At the rev-vdW-DF2//r2SCAN+rVV10 level, the reaction [S]* + MoF6 → F* + [S]MoF5* at a full inhibitor layer of butanethiol (bound by BuSH → C4H9* + S* + ½ H2; 2.7 per nm²) on clean W(110) (slab cell with a surface area of 1.48 nm²) (remark: not checked against measurements; from a constrained structure, not a true saddle) shows a transition-state energy relative to the separated reactants of -0.43 eV and an activation barrier from the adsorbed state of 1.20 eV.
At the rev-vdW-DF2//r2SCAN+rVV10 level, an inhibitor layer of butylsilane (bound by SiH3(nBu) → SiC4H11* + ½ H2) on clean TiN (100) facet (slab cell with a surface area of 1.78 nm²) (remark: r2SCAN+rVV10 missed its lab check on layers' densities and losses) shows an incremental reaction energy per molecule from 0 to 0.6 molecules per nm² of -0.56 eV, an incremental reaction energy per molecule from 0.6 to 1.1 molecules per nm² of -0.70 eV, an incremental reaction energy per molecule from 1.1 to 1.7 molecules per nm² of -0.78 eV and an incremental reaction energy per molecule from 1.7 to 2.2 molecules per nm² of -0.70 eV.
According to r2SCAN+rVV10, the reaction H(g) + Br* → HBr(g) (abstraction by a radical) at a surface Ge atom on bromine-terminated Ge(111) surface (lateral cell area of 1.25 nm²) (remark: this method missed its lab check on barriers; no saddle was found) has an activation barrier relative to the start of the reaction pathway of 0.00 eV and an overall reaction barrier, maximum energy rise from any state to a subsequent state, including product desorption of 0.36 eV.
At the ωB97M-V//ωB97X-D3(BJ) level, gaseous ZrO2 (name: zirconium dioxide) shows a first adiabatic ionization energy of 8.98 eV.
At the transition-state theory on HSE06-D3(BJ)//r2SCAN+rVV10 level, the reaction O-AlMe(OiPr)* + O → O-Al(OiPr)(CH2)* + OH (hydrogen abstraction by a radical; following O-H* + AlMe2(OiPr) → O-AlMe(OiPr)* + CH4; the grafted Al is bonded to one O and one OH of the surface) on hydroxylated α-cristobalite SiO₂(101) with 4.9 single silanols per nm² (lateral cell area of 1.63 nm²) (remark: not checked against measurements; a lower path may exist) shows a log rate (base 10, s⁻¹ per free site) with the gas at 1 Torr as the initial state, at 100 °C of 4.4, a log rate (base 10, s⁻¹ per free site) with the gas at 1 Torr as the initial state, at 200 °C of 4.4, a log rate (base 10, s⁻¹ per free site) with the gas at 1 Torr as the initial state, at 300 °C of 4.4 and a log rate (base 10, s⁻¹ per free site) with the gas at 1 Torr as the initial state, at 400 °C of 4.5.
At the r2SCAN level, an O atom (bonded to 1 In, 2 Ga and 1 Zn; 2.40 Å from the defect) at interstitial H (charge -1; as H on metal; nearest metals Ga at 1.8 Å, Zn at 1.9 Å, In at 2.0 Å, Ga at 3.3 Å and Zn at 3.7 Å) in amorphous InGaZnO_x (In/Ga/Zn molar ratio 2/2/1) (remark: not checked against measurements; a learned potential made the glass; usually not the lowest form at this charge; without the cell's charged background, about 0.2 eV higher per unit of positive charge; with the core hole its sign may differ) shows an initial-state O 1s core-level binding energy shift relative to the O average in the defect-free film of -0.17 eV and an initial-state ΔBE(O 1s) vs. the same atom without the defect of -0.09 eV.
At the B2GP-PLYP-D3(BJ)//ωB97X-D3(BJ) level, the gas-phase dissociative electron attachment e⁻ + Zr(OiPr)3 → Zr(OiPr)2 + OiPr⁻ (remark: not checked against measurements; a ground state's spin is unsure) shows a minimum energy thermochemically required for the reaction at 0 K of 3.62 eV.
According to PBEsol, Fe3Al2Si4 in Cmcm (r2SCAN structure, axes a < c < b) has a specific Sharvin conductance, (111) plane of 0.490 ×10¹⁵ S/m².
According to r2SCAN-D4//ωB97X-D3(BJ), the product complex of the gas-phase silylation Pt(MeCp)(CH3)3 + SiH4 → Pt(SiH3)(CH3)3 + MeCpH (singlet; MeCpH: 1-methylcyclopentadiene) (remark: not checked against measurements) has an enthalpy at 298 K with respect to the infinitely separated reactants of -22.1 kJ mol⁻¹.
At the B2GP-PLYP-D3(BJ)//ωB97X-D3(BJ) level, the F-loss channel forming GeI⁻ in DEA to gaseous GeFI (remark: not checked against measurements) shows a minimum energy thermochemically required for the reaction at 0 K of 3.81 eV.
At the B2GP-PLYP-D3(BJ)//ωB97X-D3(BJ) level, the gas-phase dissociative ionization e⁻ + IrO(OH)2 → Ir(OH)2⁺ + O + 2 e⁻ (remark: not checked against measurements; includes a large, rough spin-orbit shift) shows a minimum energy thermochemically required for the reaction at 0 K of 13.42 eV.
According to r2SCAN+rVV10, a free-standing (010) film of 6 cation layers cut from monoclinic (P21/c) Hf0.5Zr0.5O2 (Hf and Zr in alternate planes, with 1 HCl taken up on each face per 27 Å² cell) (remark: not checked against measurements; sensitive to the arrangement of H) has an average metal–chlorine bond distance for Cl bonded to 2 cations on the side with the higher vacuum level of 2.59 angstrom, a mean QTAIM charge of Cl coordinated by 2 cations at the surface with the higher vacuum level of -0.66 e, an average metal–oxygen bond distance for O bonded to 2 cations on the side with the higher vacuum level of 2.01 angstrom, a mean QTAIM charge of O coordinated by 2 cations at the surface with the higher vacuum level of -1.23 e, an average metal–oxygen bond distance for O bonded to 3 cations on the side with the higher vacuum level of 2.12 angstrom and a mean QTAIM charge of O coordinated by 3 cations at the surface with the higher vacuum level of -1.31 e.
At the LAK + Boltzmann transport with a constant relaxation time level, filled beta-Mn-type Mo₃Pt₂N (r2SCAN-relaxed structure) (remark: the same calculation in r2SCAN missed its lab check on Hall coefficients for a constant mean free path) shows a low-field ordinary Hall constant at 295 K (positive if hole-like) of -0.351 ×10⁻¹⁰ m³/C.
According to ωB97M-V//ωB97X-D3(BJ), gaseous MnI2⁺ (quintet, cation of: manganese diiodide) (remark: spin-contaminated) has a relative electronic energy of the septet state (quintet = 0) of 0.17 eV.
According to ωB97M-V//ωB97X-D3(BJ), the gas-phase dissociative electron attachment e⁻ + iBu → CH3CH(CH)CH3⁻ + H (parent molecule: isobutyl radical) (remark: not checked against measurements) has a minimum energy thermochemically required for the reaction at 0 K of 3.98 eV.
According to HSE06, substitutional silicon (Si_Zn) near the interface in an amorphous Al₂O₃-on-InGaZn₄O₇ stack, both layers amorphous (depth in a-InGaZn₄O₇ = 2.6 Å, relative to interface 1) (remark: one site in one model; shallow levels aren't counted) has a most stable charge state over the full EF range of the a-InGaZn₄O₇ bandgap of 2 e.
At the r2SCAN+rVV10 level, AlEt3 adsorbed on amorphous InGaZnO4 with 6.9 OH per nm² (coverage 0.86 per nm², reacted: split into AlC4H10 (on O) and C2H5 (on Ga), 1 Al-C bond opened) (remark: not checked against measurements; one small patch, and a learned potential made the glass; counts from the monomer, though the vapour can be largely dimers; the surface is metastable, as it has a lower form; other products may be lower) shows a reactive adsorption energy relative to the gas-phase molecule (negative = exothermic) of -2.80 eV.
At the transition-state theory on optB88-vdW//r2SCAN+rVV10 level, the reaction [C2H2N3]* + HfCp(NMe2)3 → NMe2* + [C2H2N3]Hf(C5H5)(NMe2)2* (HfCp(NMe2)3 = (cyclopentadienyl)tris(dimethylamido)hafnium) at a full inhibitor layer of 1,2,4-triazole (bound by triazole → C2H2N3* + ½ H2; 5.4 per nm²) on clean Cu(111) (at a gas pressure of 10 Pa, in a 1.48 nm² simulation cell) (remark: not checked against measurements; a structure isn't fully relaxed; from a constrained structure, not a true saddle; with estimated vibrations) shows a log10(k/s⁻¹) from the adsorbed state at 250 °C of -16.7.
According to r2SCAN, an O atom (neighbours Ga at 1.81 Å (which has 3 O), Ga at 1.86 Å (4 O), In at 2.23 Å (6 O); 3.09 Å from the defect) at an O vacancy (charge +1; the missing O was bonded to 2 In and 2 Ga; nearest metals Ga at 1.9 Å, In at 2.0 Å, In at 2.6 Å, Ga at 2.7 Å and Zn at 3.0 Å) in amorphous InGaZnO_x (In/Ga/Zn molar ratio 2/3/1) (remark: a learned potential made the glass; this form is never the stable one in HSE06) has a s-channel spin population in the atom's projector augmented-wave sphere of 0.006 electrons and a p component of the local spin magnetization in the PAW sphere of 0.084 electrons.
According to CCSD(T)//ωB97X-D3(BJ), gaseous ZrCpMe (name: (cyclopentadienyl)(methyl)zirconium) (remark: not checked against measurements) has a vertical ionization energy of 6.03 eV, a first adiabatic ionization energy of 5.83 eV and an electron affinity (vertical) of 0.42 eV.
According to ωB97M-V//ωB97X-D3(BJ), the gas-phase dissociative ionization e⁻ + PhNHMe → C6H6N⁺ (SMILES [NH]c1ccccc1) + CH3 + 2 e⁻ (parent molecule: N-methylaniline) has a minimum energy thermochemically required for the reaction at 0 K of 11.07 eV.
According to ωB97M-V//r2SCAN+rVV10, the reaction Zn(NMe2)* + Cl* → Zn vacancy + ZnCl(NMe2)(g) at a top Zn atom (originally bonded to 4 Cl) on (100)-oriented δ-ZnCl₂ surface (A = 1.82 nm² per surface cell) (remark: not checked against measurements) has an E_des of the etch product of 3.22 eV.
According to ωB97M-V/SMD//B3LYP-D4, the transition state in the aqueous oxidation of the Ge-Ge bond of GeH2(GeH3)-GeH3 (a cluster model of germanium) by ClO⁻ (3 further explicit waters, etchant at 1 mol/L, one-step oxidation; at this point: 2 Ge-O bonds form, Ge-Ge breaks and O-Cl breaks) has a Ge–Ge(leaving group) Wiberg bond index of 0.72, an IAO partial charge of the central Ge of 0.40 e, a leaving-germanium IAO charge of 0.25 e and a WBI of the forming Ge–O bond of 0.38.
At the r2SCAN on r2SCAN+rVV10 geometries level, a t-ZrO₂ (101) slab in vacuum (P42/nmc, 5 cation layers) (3.6 × 3.6 × 5.2 Å cell setting, +1.5% equibiaxial strain, adsorbate-free) (remark: not checked against measurements) shows an energy of the equally strained parent crystal relative to the unstrained bulk monoclinic (P21/c) phase of 86.3 meV per cation.
According to ωB97X-D3(BJ), gaseous ZrHF3⁻ (doublet, anion of: trifluorohydridozirconium) has a Hirshfeld partial charge on zirconium of 0.36 e, a Hirshfeld partial charge on hydrogen of -0.26 e, a Hirshfeld (stockholder) charge of each F atom of -0.37 e, a Hirshfeld atomic spin population of zirconium of 0.90, a Hirshfeld atomic spin population of hydrogen of 0.03 and an integrated spin density on each F atom (Hirshfeld partitioning) of 0.03.
According to r2SCAN+rVV10//rev-vdW-DF2, Ir(C₂H₄)(CO)₃* → Ir(CO)₃* + C₂H₄* on Al/Ir-terminated IrAl(110) (remark: this method puts whole depositions too far uphill) has a surface reaction energy ΔE, each adsorbate in its own cell of -0.49 eV.
At the r2SCAN+rVV10 level, the reaction N-H* + Hf(NMe2)4 → N-Hf(NMe2)3* + HNMe2 (Hf(NMe2)4 = tetrakis(dimethylamido)hafnium) at a full inhibitor layer of acetylacetone (enol) (bound by Hacac + NH2* → C5H7O2* + NH3; 3.4 per nm²), less one molecule per cell, on a-Si₃N₄ surface bearing 4.3 NH₂ groups and 4.3 NH groups per nm² (slab cell with a surface area of 1.16 nm²) (remark: one patch of a glass that a learned potential made; the slab has a lower form) shows a shortest of the 4 reacting H–N distances at the transition state of 1.06 angstrom, a longest reacting H–N distance at the TS (of 4) of 1.66 angstrom, a shorter reacting Hf-N distance at the transition state of 2.22 angstrom and a longer reacting Hf-N distance at the transition state of 2.62 angstrom.
According to LDA on r2SCAN+rVV10 geometries, a proton bound to O at the 180° domain wall on (100) in tetragonal PbTiO3 (a and b constrained to SrTiO₃ substrate values, total defect charge q = +1, defect at x, y, z = (0.5, 0.5, 0) in the non-polar parent phase cell, one per 65 Å² of wall area) (remark: not checked against measurements; uncorrected for its images' field, which can attract the wall) has a domain-wall binding energy of the defect (positive = bound) of 0.174 eV and an abs(ΔE) between the two domains of 0.002 eV.
At the r2SCAN-D4//ωB97X-D3(BJ) level, gaseous GeHCl2 (name: dichlorogermyl radical) (remark: not checked against measurements) shows a vertical ionization energy of 9.28 eV, a first adiabatic ionization energy of 8.29 eV, an electron affinity (vertical) of 2.01 eV, an adiabatic electron affinity of 2.90 eV and a vertical photodetachment energy of the anion of 3.42 eV.
At the harmonic transition-state theory on RPBE//rev-vdW-DF2 level, CH₂C(CH₂)NCHC* → CH₂C(CH₂)N* + CHC* on Ni-terminated δ-Ni₂Si(100) (b < a < c) shows a log10 of the reverse rate coefficient in s⁻¹ per surface site at 300 °C, for unit coverages of the reacting species of 1.5.
According to scalar-relativistic r2SCAN, a free pair of neutral sodium and rhenium atoms (for the lowest-energy unrestricted determinant found) has a ⟨S^2⟩ at 0.6 Å separation of 2.19, a ⟨S^2⟩ at 0.7 Å separation of 2.12, a ⟨S^2⟩ at 0.8 Å separation of 2.06, a ⟨S^2⟩ at 0.9 Å separation of 2.02, a ⟨S^2⟩ at 1 Å separation of 2.03 and a ⟨S^2⟩ at 1.1 Å separation of 2.02.
According to r2SCAN+rVV10, 3-hexyne adsorbed on bare α-MoO3(010) (coverage 0.77 per nm², intact) (remark: electrons probably enter the slab's conduction band, so it's sensitive to the cell and method; a bond of the surface opens) has a d_min(C_ads-Mo_surf) of 2.22 angstrom, a d_min(C_ads-O_surf) of 1.30 angstrom, a largest change in d(C–C) from the free to the adsorbed molecule of 0.230 angstrom and a largest C-H bond length change upon adsorption of -0.014 angstrom.